formula	symmetry	system	functional	total magnetic moment per atom [μB/atom]
trigonal W3VS7Se	P3m1	ε_biax = -2% in the (0001) plane	GGA-PBE	0.06
MnZnSe2	Cm	-	DFT-LDA	0.00
WCo7	Pmm2	+0.5% biaxial strain in the (100) plane	GGA-PBE	1.09
orthorhombic VAsBr	Cmmm	-	r²SCAN	0.09
TiAl3O6	R3	-	vdW-DF-cx	0.10
Ca3YCrO6	R-3c	-	PBE+U	0.00
trigonal KMgNiO6I	P312	-	mBJ	0.20
monoclinic CdCo2Al2O7	C2/c	-	r²SCAN	0.00